Computed values

Compound & System & Functional & Remark & Initial-state contribution to the Zn 1s binding energy shift from the average over Zn atoms in the defect-free film [eV] & Initial-state ΔBE(Zn 1s) vs. the same atom without the defect [eV] \\
\hline
gallium zinc oxide (amorphous, 1 Ga per 5 Zn) & Zn atom (bonded to 4 O; 3.04 Å from the defect) at interstitial H (charge -1; as H on metal; nearest metals Zn at 1.7 Å, Zn at 2.0 Å, Zn at 2.4 Å, Zn at 2.5 Å and Zn at 2.9 Å) & r2SCAN meta-GGA & not checked against measurements; a learned potential made the glass; usually not the lowest form at this charge; without the cell's charged background, about 0.2 eV higher per unit of positive charge; with the core hole its sign may differ & -0.20 & 0.02 \\